Simulation summary

formula & case & functional & remark & 0 K thermochemical threshold energy [eV] \\
\hline
gas-phase electron-impact dissociative ionization Cr(C$_2$H$_4$)(CO)$_5$ + e⁻ → C$_2$H$_4$⁺ + Cr(CO)$_5$ + 2e⁻ & - & ωB97M-V//ωB97X-D3(BJ) & not checked against measurements & 11.34 \\
gas-phase dissociative ionization e⁻ + SbCl3(NMe3) → SbCl2(NMe3)⁺ + Cl + 2 e⁻ & - & B2GP-PLYP-D3(BJ)//ωB97X-D3(BJ) & not checked against measurements & 9.40 \\
gas-phase dissociative electron attachment e⁻ + triaz → (CH3)2CHNNNC(CH3)2 + H⁻ & parent molecule: the neutral radical of the 1,3-diisopropyltriazenido ligand & CCSD(T)//ωB97X-D3(BJ) & not checked against measurements & 0.73 \\
gas-phase dissociative ionization e⁻ + YH(NMe2)2 → Y(NMe2)2⁺ + H + 2 e⁻ & - & ωB97M-V//ωB97X-D3(BJ) & not checked against measurements & 8.28 \\
gas-phase electron-impact dissociative ionization CrOF$_4$ + e⁻ → O⁺ + CrF$_4$ + 2e⁻ & - & CCSD(T)//ωB97X-D3(BJ) & not checked against measurements; some of this molecule's thresholds have a large triples correction & 15.69 \\
the gas-phase dissociative electron attachment e⁻ + PH(NEtMe)2 → P(NEtMe)2 + H⁻ & - & r2SCAN-D4//ωB97X-D3(BJ) & not checked against measurements & 2.38 \\
the gas-phase dissociative ionization e⁻ + WCl5(OSiMe3) → WCl4(OSiMe3) + Cl⁺ + 2 e⁻ & - & B2GP-PLYP-D3(BJ)//ωB97X-D3(BJ) & not checked against measurements & 15.30 \\
NiPr$_2$⁺ (rearranged structure) + ScCl$_2$⁻ ion-pair channel of electron collisions with ScCl$_2$(NiPr$_2$) in the gas phase & - & PBE0-D3(BJ)//ωB97X-D3(BJ) & not checked against measurements & 7.15 \\
gas-phase dissociative electron attachment e⁻ + ScCl3(SMe2) → ScCl2(SMe2) + Cl⁻ & - & CCSD(T)//ωB97X-D3(BJ) & not checked against measurements & 2.01 \\
gas-phase channel e⁻ + SiCl$_3$[N(SiMe3)2] → SiCl$_3$⁺ + N(SiMe3)2 + 2 e⁻ & hmds: bis(trimethylsilyl)amido & r2SCAN-D4//ωB97X-D3(BJ) & not checked against measurements & 12.39 \\
gas-phase dissociative electron attachment e⁻ + Co(iPr-amd)2 → Co(iPr-amd) + iPr-amd⁻ & iPr-amd: N,N'-diisopropylacetamidinato & ωB97M-V//ωB97X-D3(BJ) & not checked against measurements & 2.36 \\
gas-phase ion-pair formation e⁻ + GeCl2(NMe2)2 → GeCl2(NMe2)⁻ + NMe2⁺ (rearranged) + e⁻ & - & r2SCAN-D4//ωB97X-D3(BJ) & not checked against measurements & 5.75 \\